Computed values

GGA-PBEsol predicts that MgInNO in Pmc2<sub>1</sub> has a G<sub>H</sub> of 43.45 GPa, an aggregate Young's modulus Y (VRH) of 116.2 GPa, a VRH Poisson's ratio of 0.337, a longitudinal wave velocity of the polycrystalline aggregate of 5.928 km/s and an aggregate shear-wave velocity V<sub>S</sub> of 2.937 km/s.
GGA-PBEsol predicts that RbNiBiF<sub>6</sub> in P3 has a G<sub>H</sub> of 11.11 GPa, an aggregate Young's modulus Y (VRH) of 27.84 GPa, an elastic constant C<sub>11</sub> of 49.99 GPa, an elastic constant C<sub>12</sub> of 27.25 GPa, an elastic constant C<sub>13</sub> of 8.86 GPa and an elastic constant C<sub>33</sub> of 16.03 GPa.
GGA-PBEsol gives Pb3Sn2SeTe4 in R3m a G<sub>H</sub> of 29.22 GPa, an aggregate Young's modulus Y (VRH) of 72.67 GPa, an elastic constant C<sub>11</sub> of 84.80 GPa, an elastic constant C<sub>12</sub> of 20.84 GPa and an elastic constant C<sub>13</sub> of 36.32 GPa.
GGA-PBEsol predicts that ordered In<sub>0.8</sub>Al<sub>0.2</sub>N in I-4m2 has a G<sub>H</sub> of 61.15 GPa, an aggregate Young's modulus Y (VRH) of 161.1 GPa, an elastic constant C<sub>11</sub> of 249.7 GPa, an elastic constant C<sub>12</sub> of 66.99 GPa, an elastic constant C<sub>13</sub> of 124.8 GPa and an elastic constant C<sub>33</sub> of 188.9 GPa.